Computed values

formula & symmetry & theory & mean density of states in a window of roughly ±0.4 eV centred on EF [states/eV per atom] \\
\hline
Y4AuAl3 & P4/mmm & DFT-PBEsol & 0.596 \\